Computed values

According to r2SCAN, a random mixed crystal of MgTixGe1−xO3 (x = 0.5) in R-3 has a ΔE_f of -2.78 eV atom⁻¹.
At the r2SCAN+rVV10 level, a random mixed crystal of CdGexSi1−xAs2 (x = 0.25) in I-42d shows a ΔE_f of -0.17 eV atom⁻¹.
At the r2SCAN level, a random mixed crystal of Gd2Ti1.75Sn0.25O7 in Fd-3m shows a ΔE_f of -3.49 eV atom⁻¹.
At the r2SCAN level, a random alloy of Ti2.25Zr0.75Si in P42/n shows a ΔE_f of -0.51 eV atom⁻¹.